{"formula": "MnNi5", "sg": "Cmmm", "xc": "r2SCAN meta-GGA", "remark": "without LO-TO splitting", "highest optical phonon frequency at Γ [cm^-1]": 289}
{"formula": "CNZr₄", "sg": "Cmmm", "case": "-1% isotropic strain within the (010) plane", "xc": "HSE06 hybrid DFT", "remark": "without LO-TO splitting", "highest optical phonon frequency at Γ [cm^-1]": 621}
{"formula": "ZrNbAs", "sg": "I4/mmm", "case": "+1.6% biaxial strain in the (001) plane", "xc": "optB88-vdW", "remark": "without LO-TO splitting", "highest optical phonon frequency at Γ [cm^-1]": 254}
{"formula": "TiSe2", "sg": "P63mc", "case": "+0.8% biaxial strain in the (0001) plane", "xc": "rVV10", "remark": "without LO-TO splitting", "highest optical phonon frequency at Γ [cm^-1]": 286}